| formula | space group | case | theory | remark | result |
|---|---|---|---|---|---|
| bond scission of adsorbed CH3CH2CH2CH2 that gives CH3CH2CH2CH* and H* on platinum (111) | - | - | rev-vdW-DF2 | this method missed its lab check | forward barrier Ea,fwd, referenced to the adsorbed reactant 0.71 eV |
| molecular O2 interstitial defect in amorphous GaZnO (Ga/Zn = 5/1) | - | site next to a void, relaxing at q = 0 to triplet O2 with no O–metal bonds | HSE06 (relaxed in HSE06) | a learned potential made the glass; not checked against measurements, and a related check on crystals missed; one site in one model | (0/2-) transition level below the conduction band 0.97 eV; (0/1-) acceptor level below the conduction band 0.99 eV; (1-/2-) double acceptor level below the conduction band 0.95 eV |
| zinc blende AlN with Ca on 25% of the cation sites and Si on 25% of the cation sites | - | stress-free, one quasi-random Al24Ca12Si12N48 cell | DFT (LDA) | not checked against measurements | a 4.487 Å |
| inward migration of atomic nitrogen at the (110) surface of molybdenum | - | 5.3 at./nm² of adsorbed N (3 per simulation cell), surface-to-subsurface migration of the weakest-bound atom between its most stable sites, final depth up to 2.15 Å, others as surface spectators | RPBE + harmonic transition-state theory on rescaled rev-vdW-DF2 geometries and vibrations | not checked against measurements | decadic logarithm of the 200 °C rate coefficient in s⁻¹ -11.8; decadic logarithm of the 300 °C rate coefficient in s⁻¹ -7.5; decadic logarithm of the 400 °C rate coefficient in s⁻¹ -4.5 |
| free pair of neutral silicon and cesium atoms | - | ΔE = E_pair − ΣE_atom, lowest electronic state identified | scalar-relativistic ωB97M-V | not checked against measurements | interatomic potential at 0.6 Å 843.5 eV; interatomic potential at 0.7 Å 514.7 eV; interatomic potential at 0.8 Å 325.1 eV; interatomic potential at 0.9 Å 216.7 eV; interatomic potential at 1 Å 150.8 eV; interatomic potential at 1.1 Å 106.9 eV |
| Rh | #225 | (111)[-1-12] shear loading, all other σij = 0 | DFT (r2SCAN) | - | deformation energy (21% strain in shear) 238.3 meV atom⁻¹; deformation energy (24.5% strain in shear) 299.7 meV atom⁻¹ |
| Si | - | Zn interstitial, charge +1, spin 1/2, about Td symmetry, nucleus: Si with 4 Si at 2.36 Å, 7.08 Å from the atom with the most spin, mean of 4 alike | PBEsol on HSE06 geometries | probably depends on the cell's size; the isotropic part lacks core polarization | Si-29 contact hyperfine constant -2.99 MHz; anisotropic ²⁹Si hyperfine constant b (A∥ = a + 2b) 0.00 MHz |
| single F-for-O substitution in an amorphous oxide with cation composition In:Ga:Zn = 1:3:2 | - | EF at the CB minimum, chemical potentials set to half the F2 and O2 energies, oxygen site previously 1.84 Å from Ga, 1.89 Å from Zn and 2.16 Å from In | DD-PBE0 | a learned potential made the glass; not checked against measurements; one site in one model; may include the glass's own relaxation | E^f (q = +1) -0.11 eV |
| CH2C(C)NH2* on Co(0001) | - | - | optB88-vdW//rev-vdW-DF2 | the same calculation in rev-vdW-DF2 missed its lab check | formation energy relative to CH4(g), NH3(g) and H2(g) 3.27 eV |
| a regular Si-Si bond near the interface of SiO2 on Si0.75Ge0.25(001) strained to Si | - | 1.4 Å into the Si0.75Ge0.25 from interface 1, at a site bonded to 1 O + 3 Si | hybrid DFT (HSE06) | one site in one model | total spin moment in charge state 0 0.00 μB; shortest Si–Si internuclear distance across the vacancy with defect charge q = 0 2.27 Å |
| Si-terminated bare CoSi2(111) surface (outermost trilayer Si-Co-Si) | - | surface Co atom (bonded to 7 Si, and to Al of the adsorbate; 0.6 Å below the adsorbate-free surface's top heavy atom) beside intact adsorbed AlCl3, adsorption density 0.91 nm⁻² | r2SCAN on r2SCAN+rVV10 geometries | - | initial-state Bader charge of Co (no core hole) -1.60 e; net Bader charge of the core-ionized cobalt atom, core-hole charge included -1.26 e |
| aqueous [Hf(C2H6O7P2)(H2O)6]²⁺ | - | square antiprismatic, singlet, ligand bound by 2 phosphoryl O, protonated at alcohol O and phosphoryl O ×2; ligand, in any protonation state: 1-hydroxyethane-1,1-diphosphonate | B3LYP-D4/C-PCM with no outer waters | - | shortest bond length from Hf to the ligand's phosphoryl O 2.086 Å; longest bond length from Hf to the ligand's phosphoryl O 2.109 Å; shortest Hf–O(water) distance 2.245 Å; max. hafnium–water bond length r(Hf–Ow) 2.290 Å |